{"compound": "CaPdAlSi₂", "space_group": "I-4m2, tetragonal", "system": "neutral palladium monovacancy (VPd), 45-site supercell", "method": "DFT (PBEsol)", "density of states within about 0.4 eV of the Fermi level [states/eV per atom]": 0.222}
{"compound": "Y₃AlN", "space_group": "Cmcm, orthorhombic", "system": "neutral yttrium monovacancy (VY) (14-fold site), 30-site supercell", "method": "MS-PBEl", "density of states within about 0.4 eV of the Fermi level [states/eV per atom]": 0.673}
{"compound": "MoSn₃S₄Te₄", "space_group": "Cm, monoclinic", "system": "neutral molybdenum on the tellurium site (MoTe) (3-fold site), 24-site supercell", "method": "r2SCAN+SOC", "density of states within about 0.4 eV of the Fermi level [states/eV per atom]": 0.356}
{"compound": "MgPtAl₅", "space_group": "P4/mmm, tetragonal", "system": "neutral aluminum monovacancy (VAl) (12-fold site), 28-site supercell", "method": "OFR2", "density of states within about 0.4 eV of the Fermi level [states/eV per atom]": 0.361}
{"compound": "Zr₂Ta₃Fe", "space_group": "R-3m, rhombohedral", "method": "DFT (PBEsol)", "density of states within about 0.4 eV of the Fermi level [states/eV per atom]": 0.849}
{"compound": "La₂ScGe₂", "space_group": "P4/mbm, tetragonal", "system": "neutral germanium self-interstitial (Geᵢ), 30-site supercell", "method": "DFT (PBEsol)", "density of states within about 0.4 eV of the Fermi level [states/eV per atom]": 0.793}
{"compound": "Ge₁₀Sn₃SiC₂", "space_group": "Cm, monoclinic", "method": "DFT (PBEsol)", "density of states within about 0.4 eV of the Fermi level [states/eV per atom]": 0.186, "energy of mixing from Ge5Si2C and Ge5Sn2C in the Cmm2 structure [meV/atom]": 13.93}
{"compound": "BaRhPt2Ga4", "space_group": "R-3m", "method": "r2SCAN meta-GGA", "density of states within about 0.4 eV of the Fermi level [states/eV per atom]": 0.392}
{"compound": "YCu₄P₂", "space_group": "P4₂/mnm, tetragonal", "method": "DFT (PBEsol)", "density of states within about 0.4 eV of the Fermi level [states/eV per atom]": 0.285, "shear modulus (Hill average) [GPa]": 66.87, "Young's modulus (Hill average) [GPa]": 173.2, "elastic constant C11 [GPa]": 210.0, "elastic constant C12 [GPa]": 119.0, "elastic constant C13 [GPa]": 90.82}
{"compound": "CuZn8", "space_group": "I4/mmm", "system": "In substituting for Zn (next to 2 Cu and 10 Zn), 1 in 24", "method": "MS-PBEl", "density of states within about 0.4 eV of the Fermi level [states/eV per atom]": 0.313}
{"compound": "ZrTi₆Sn₄", "space_group": "R-3m, rhombohedral", "system": "neutral tin self-interstitial (Snᵢ), 33-site supercell", "method": "HISS", "density of states within about 0.4 eV of the Fermi level [states/eV per atom]": 0.594}
{"compound": "TiVRu", "space_group": "I4mm, tetragonal", "method": "r2SCAN meta-GGA", "density of states within about 0.4 eV of the Fermi level [states/eV per atom]": 0.497}